Calculated properties

Crystal	Case	Method	Remark	Ea from the adsorbed state [eV]
a-SiO2 with an OH site density of 4.1 sites/nm²	reaction O-H* + SiH3Cl → O-SiH3* + HCl, 1.45 nm² supercell	ωB97M-V//r2SCAN+rVV10	r2SCAN+rVV10 missed its lab check on barriers; one patch of a glass that a learned potential made; the adsorbed and transition states count from slightly different forms of the surface; the reference surface relaxed to a lower form; the slab has a lower form	1.04